- CoNi2Si6 (Immm, no. 71): RPBE N(E_F) 0.144 states/eV per atom
- ZnHfO3 (R3c, no. 161): PBEsol hole eff. mass (directional harmonic avg.) 2.808 m₀
- Ga3AlN2P2 (P3m1): PET-MAD-S 1.6 (machine-learned potential) (remark: without LO-TO splitting) ω_max(Γ) 642 cm⁻¹
- Ge2BiIn3Se8 (C222, no. 21): RPBE (remark: doubtful: it includes the strain energy of another functional's geometry) E_f -0.22 eV per atom
- PbGeCSi (P3m1, no. 156): PET-OMAD-S (machine-learned potential) Hill shear modulus 44.82 GPa, E_Hill 113.0 GPa, elastic stiffness coefficient c11 141.2 GPa, elastic stiffness coefficient c12 51.31 GPa, elastic stiffness coefficient c13 39.97 GPa, elastic stiffness coefficient c33 165.4 GPa
- CdZn3S2Te2 (P-4m2, no. 115), ε_biax = +0.8% in the (001) plane: PBE (remark: doubtful) hole eff. mass (directional harmonic avg.) 0.218 m₀
- ordered ReSe1.5Te0.5, nanosheet: rSCAN (remark: doubtful) work function 4.53 eV
- WMo2S4Se2 (P3m1, no. 156), uniaxial [1-100] strain of +1.5%: rev-vdW-DF2 volume 18.8 Å3/atom
- Na2CoGaO4 (P-3m1), at 15 GPa: PBE volume 9.3 Å3/atom
- Li5HfP3 (C2/c, no. 15), ε_biax = -1.6% in the (001) plane: PBE volume 17.4 Å3/atom
- BaSrOTe (P4/mmm, no. 123): PBE elastic stiffness coefficient c33 71.42 GPa, elastic stiffness coefficient c44 16.96 GPa, Poisson's ratio (Voigt–Reuss–Hill average) 0.235, aggregate compressional wave velocity V_P 3.867 km/s, polycrystalline shear wave velocity 2.274 km/s, Debye temperature (elastic) 236.3 K
- In5AlP5As (P3m1, no. 156), uniaxial [1-100] strain of +1.6%: r²SCAN volume 25.5 Å3/atom